Simulation summary

When the (100) surface of LaRuSn3 (I4mm) (7.1 Å film) is calculated with r2SCAN meta-GGA, the specific surface energy is 0.98 J m⁻².

When AlB4N4P (Cm, #8) is calculated with TM (remark: doubtful: it includes the strain energy of another functional's geometry), the B5N4P–Al5N4P mixing energy (Imm2 endmembers as reference) is 56.00 meV per atom.

We ran PBEsol+D3 on Al3AsSb2 (I-4m2) and found that its direction-averaged hole mass mh (harmonic mean) is 0.185 m_0.

When a neutral Ti vacancy defect in Ti3Pd4 (R-3, #148) (28-atom supercell) is calculated with HSE06 hybrid DFT, the DOS within ~0.4 eV of EF is 0.635 states/eV per atom.

We ran HISS on Hf2AlSi2(100) surface (Immm, #71) (d_slab = 3.8 Å) (remark: doubtful: the cells may differ in a second way, such as a distortion that only some of them made, so their differences needn't come from the stated change) and found that its WF is 4.63 eV.

We ran r²SCAN+rVV10 on the (001) surface of Ti5Co6Ni (Immm) (11.8 Å film) and found that its WF is 4.55 eV.

When a neutral Ga vacancy in SrAg8Ga4 (C2/m) (26-atom cell, from the pure elements) is calculated with DFT (PBEsol), the E_form is 0.94 eV.

When Cd incorporated on the Mg sublattice in MgLa2Pd3As4 (P-4m2, #115) (site fraction 1/4) is calculated with r²SCAN+SOC (remark: doubtful: it includes the strain energy of another functional's geometry), the substitution energy E_sub is 0.99 eV.

When HfNbCN(11-20) surface (P3m1, #156) (d_slab = 4.7 Å) is calculated with DFT (PBEsol), the specific surface energy is 3.21 J m⁻².

We ran DFT (PBEsol) on Sc2ZrZn(110) surface (P4/mmm, #123) (d_slab = 9.0 Å) and found that its specific surface energy is 1.40 J m⁻².

When Ac4CoCl5(100) surface (Immm, #71) (d_slab = 4.0 Å) is calculated with HSE06 hybrid DFT, the calculated band-gap energy is 0.24 eV.

When the (010) surface of RbCo3O6 (C2/m) (8.4 Å film) is calculated with HSE06 hybrid DFT, the calculated band-gap energy is 2.02 eV.